Computed values

Compound, Case, Functional, Remark, "Change in the vacuum level from the unmodified surface, with potentials aligned deep in the slab [eV]"
"hydroxylated rutile SnO2(110), with 4.7 terminal OH and 4.7 bridging OH per nm², after replacing 9.3 OH per nm² by F", 1.29 nm² cell, RPBE//r²SCAN+rVV10, sensitive to the slab's thickness, 2.46
"rearranged form of amorphous Si3N4 with F and NH, after replacing 5.2 N per nm² by 3 F each", simulation cell with a 1.16 nm² cross-section parallel to the surface, r²SCAN+rVV10, "a rebuilt layer, which a real surface needn't reach; one patch of a glass that a learned potential made", 1.34
"initially bare Si0.5Ge0.5(100), with buckled dimers (p(2×2)), after adsorbing 3.3 HF per nm²", simulation cell with a 1.23 nm² cross-section parallel to the surface, RPBE//r²SCAN+rVV10, one random arrangement of the alloy; r2SCAN+rVV10 missed its lab check on level shifts, 0.47
initially bare monoclinic HfO2 (-111) surface after exchanging 0.8 O nm⁻² for 2 Cl apiece, simulation cell with a 1.31 nm² cross-section parallel to the surface, RPBE//r²SCAN+rVV10, -, 0.35